Crystal, Space group, System, Theory, Remark, Result, expt.
CoPt₉Sn₂, "P4/mmm, #123", "neutral Pt-on-Sn antisite (Pt_Sn), 24-atom cell, chemical potentials of the pure elements", BEEF-vdW, not the ground state; doubtful: it includes the strain energy of another functional's geometry, formation energy 1.3 eV, -
SrAuZnSi₂(100) slab, "I4̄m2, #119", 6.4 Å thick layer, SevenNet-l3i5 (machine-learned potential), -, surface energy 0.6 J/m², -
SnGe₃S₂Te₂, "Pm, #6", "P dopant on a S site (P_S) (5-fold site), 1 in every 8 substituted", DFT (PBEsol), -, computed gap between filled and empty levels 0.000 eV, -
BaAgCuSb₂, "P4/nmm, #129", -, HISS, -, density of states within about 0.2 eV of the Fermi level 0.304 states/eV per atom, -
Fe2CoPt2Ni3, P4mm, "neutral Ni-on-Fe antisite (next to 4 Co, 4 Ni and 4 Pt), 32-atom cell, from the pure elements", r2SCAN meta-GGA, -, formation energy 0.7 eV, -
HfFeCo4, F-43m, "Au substituting for Co, 1 in 16", SCAN+rVV10, -, density of states within about 0.4 eV of the Fermi level 0.885 states/eV per atom; spin polarisation near the Fermi level -53.66 %; net spin moment of the cell 33.42 μB; largest spin moment on one atom 3.094 μB, -
Ti6Bi2P, P-62m, "(10-10) surface, 6.3 Å film", r2SCAN meta-GGA, -, surface energy 1.2 J/m², -
RbSb(010) slab, "P2₁/c, #14", 7.2 Å thick layer, r2SCAN meta-GGA, -, electron affinity 2.6 eV, -
Sr₈ZnBi₅, "I4̄, #82", -, optPBE-vdW, -, density of states within about 0.4 eV of the Fermi level 0.412 states/eV per atom, -
MgLa2GeO6, R-3, "Zr substituting for La, 1 in 6", HSE06 hybrid DFT, -, computed widest gap near the Fermi level 4.435 eV; computed gap between filled and empty levels 1.236 eV; net spin moment of the cell 1 μB; largest spin moment on one atom 0.705 μB, -
Ag₂In₃Bi(110) slab, "Fmm2, #42", 9.9 Å thick layer, r2SCAN+SOC, doubtful: it includes the strain energy of another functional's geometry, surface energy 0.5 J/m², -
Zr₂CoPt, "Pmc2₁, #26", -, DFT (PBEsol), -, bulk modulus 166 GPa, -
Nb2W2S3Se5, Pm, "neutral W vacancy (next to 2 S and 4 Se), 24-atom cell, from the pure elements", rSCAN, doubtful: it includes the strain energy of another functional's geometry, formation energy 4.0 eV, -
La3ZnO, Imma, "neutral O vacancy, 30-atom cell", HSE06 hybrid DFT, -, density of states within about 0.4 eV of the Fermi level 0.591 states/eV per atom, -
DyFeSi, P4/nmm, -, DFT (PBEsol), -, lattice constant a 3.972 Å; lattice constant c 6.425 Å; density 8.073 g/cm³; mean distance to the nearest neighbour 2.488 Å; mean distance from Dy to its 10 nearest neighbours 2.962 Å, "a = 3.961, c = 6.745 Å (PbFCl type)"
TiCoSi, "P6̄2m, #189", "Ag dopant on a Si site (Ag_Si) (next to 3 Co and 6 Ti), 1 in every 9 substituted", r2SCAN meta-GGA, -, substitution energy 3.8 eV, -